Computed values

Calculations on R-3m Ba3V2O8(0001) on Pnma TlAgTe(001) with r²SCAN+rVV10 with HSE06 band edges yield a valence-band edge of the film above that of the substrate of -2.81 eV and a conduction-band edge of the film above that of the substrate of 1.65 eV. Calculations on the P-31m Li<sub>2</sub>ZrF<sub>6</sub>(10-10)/R-3c Al<sub>2</sub>O<sub>3</sub>(01-12) heterojunction with r²SCAN+rVV10 with HSE06 band edges yield a valence-band edge of the film above that of the substrate of -3.70 eV and a conduction-band edge of the film above that of the substrate of -2.92 eV. Calculations on the Cmcm BaPdS<sub>2</sub>(010)/R-3m GaGeTe(0001) heterojunction with r²SCAN+rVV10 with HSE06 band edges yield a valence-band edge of the film above that of the substrate of -0.278 eV and a conduction-band edge of the film above that of the substrate of 0.120 eV. With r²SCAN+rVV10 with HSE06 band edges, we obtain for the Fd-3m Ge(100)/Fd-3m ZnCr<sub>2</sub>O<sub>4</sub>(100) heterojunction a valence-band edge of the film above that of the substrate of 2.75 eV and a conduction-band edge of the film above that of the substrate of -0.836 eV. Calculations on the Pm-3m BaSnO<sub>3</sub>(110)/P-4m2 InGaAs<sub>2</sub>(112) [zincblende (110)] heterojunction, fit 3 with r²SCAN+rVV10 with HSE06 band edges yield a valence-band edge of the film above that of the substrate of -3.11 eV and a conduction-band edge of the film above that of the substrate of -1.08 eV. With r²SCAN+rVV10 with HSE06 band edges, we obtain for the P2<sub>1</sub>/c HfO<sub>2</sub>(11-1)/P2/c GdTaO<sub>4</sub>(11-1) heterojunction (remark: 4f levels left out) a valence-band edge of the film above that of the substrate of 0.568 eV and a conduction-band edge of the film above that of the substrate of 0.630 eV. With r²SCAN+rVV10 with HSE06 band edges, we obtain for the Fm-3m GeTe(100)/Fm-3m NiO(100) heterojunction a valence-band edge of the film above that of the substrate of 1.49 eV and a conduction-band edge of the film above that of the substrate of -2.86 eV. Calculations on R-3c Al2O3(01-12) on Fm-3m RbI(110), fit 2 with r²SCAN+rVV10 with HSE06 band edges yield a valence-band edge of the film above that of the substrate of -1.57 eV and a conduction-band edge of the film above that of the substrate of 2.02 eV. With r²SCAN+rVV10 with HSE06 band edges, we obtain for the P6<sub>3</sub>/mmc BN(0001)/P2<sub>1</sub>/c HfO<sub>2</sub>(10-1) heterojunction a valence-band edge of the film above that of the substrate of 1.19 eV and a conduction-band edge of the film above that of the substrate of 1.04 eV. Calculations on Pnma YCrO3(100) on R-3m LaSb5O12(10-14) with r²SCAN+rVV10 with HSE06 band edges yield a valence-band edge of the film above that of the substrate of 1.50 eV and a conduction-band edge of the film above that of the substrate of 1.23 eV. With r²SCAN+rVV10 with HSE06 band edges, we obtain for the Fdd2 PdF<sub>4</sub>(010)/R-3c NdAlO<sub>3</sub>(10-11) heterojunction (remark: 4f levels left out) a valence-band edge of the film above that of the substrate of -1.09 eV and a conduction-band edge of the film above that of the substrate of -3.81 eV. Calculations on R-3m CaCN2(01-12) on P4/nmm Ba2OTe(001) with r²SCAN+rVV10 with HSE06 band edges yield a valence-band edge of the film above that of the substrate of -1.22 eV and a conduction-band edge of the film above that of the substrate of 1.22 eV. With r²SCAN+rVV10 with HSE06 band edges, we obtain for the I-42d CuInTe<sub>2</sub>(001)/Pm-3m SrTiO<sub>3</sub>(100) heterojunction a valence-band edge of the film above that of the substrate of 1.21 eV and a conduction-band edge of the film above that of the substrate of -1.29 eV. Calculations on the P-3m1 ZrS<sub>2</sub>(0001)/C2/c BiVO<sub>4</sub>(110) heterojunction with r²SCAN+rVV10 with HSE06 band edges yield a valence-band edge of the film above that of the substrate of -0.260 eV and a conduction-band edge of the film above that of the substrate of -1.73 eV. With r²SCAN+rVV10 with HSE06 band edges, we obtain for the P4/nmm BaHI(001)/Ia-3 In<sub>2</sub>O<sub>3</sub>(100) heterojunction a valence-band edge of the film above that of the substrate of 1.72 eV and a conduction-band edge of the film above that of the substrate of 2.61 eV. With r²SCAN+rVV10 with HSE06 band edges, we obtain for the Fm-3m MgSe(100)/I4/mmm Ca<sub>2</sub>ZnN<sub>2</sub>(001) heterojunction a valence-band edge of the film above that of the substrate of -1.63 eV and a conduction-band edge of the film above that of the substrate of -0.690 eV. Calculations on the P-31m CaSb<sub>2</sub>O<sub>6</sub>(10-12)/I4<sub>1</sub>/a SrMoO<sub>4</sub>(001) heterojunction, fit 2 with r²SCAN+rVV10 with HSE06 band edges yield a valence-band edge of the film above that of the substrate of 0.0967 eV and a conduction-band edge of the film above that of the substrate of -0.281 eV. With r²SCAN+rVV10 with HSE06 band edges, we obtain for the Fm-3m SnF<sub>3</sub>(111)/P6<sub>3</sub>mc PbI<sub>2</sub>(0001) [4H polytype] heterojunction a valence-band edge of the film above that of the substrate of -0.865 eV and a conduction-band edge of the film above that of the substrate of 0.908 eV. With r²SCAN+rVV10 with HSE06 band edges, we obtain for the Fd-3m MgAl<sub>2</sub>O<sub>4</sub>(110)/Pm-3m SrTiO<sub>3</sub>(110) heterojunction a valence-band edge of the film above that of the substrate of -0.439 eV and a conduction-band edge of the film above that of the substrate of 3.50 eV. With r²SCAN+rVV10 with HSE06 band edges, we obtain for the Pm-3m CsPbBr<sub>3</sub>(110)/P6<sub>3</sub>/mmc MoSe<sub>2</sub>(0001) heterojunction a valence-band edge of the film above that of the substrate of 0.136 eV and a conduction-band edge of the film above that of the substrate of -0.244 eV. With r²SCAN+rVV10 with HSE06 band edges, we obtain for the P-31m CdAs<sub>2</sub>O<sub>6</sub>(10-11)/F-43m GaAs(110) heterojunction a valence-band edge of the film above that of the substrate of -2.73 eV and a conduction-band edge of the film above that of the substrate of 0.184 eV. Calculations on the I-42d AgGaTe<sub>2</sub>(110)/Fm-3m BaF<sub>2</sub>(110) heterojunction with r²SCAN+rVV10 with HSE06 band edges yield a valence-band edge of the film above that of the substrate of 4.92 eV and a conduction-band edge of the film above that of the substrate of -2.86 eV. With r²SCAN+rVV10 with HSE06 band edges, we obtain for the P-3m1 SrZn<sub>2</sub>P<sub>2</sub>(10-11)/P4mm BaTiO<sub>3</sub>(100) heterojunction a valence-band edge of the film above that of the substrate of 3.09 eV and a conduction-band edge of the film above that of the substrate of 1.26 eV. Calculations on the P4<sub>2</sub>/mbc PdSe(001)/I4/mmm Rb<sub>2</sub>HgO<sub>2</sub>(001) heterojunction with r²SCAN+rVV10 with HSE06 band edges yield a valence-band edge of the film above that of the substrate of 0.590 eV and a conduction-band edge of the film above that of the substrate of -1.90 eV.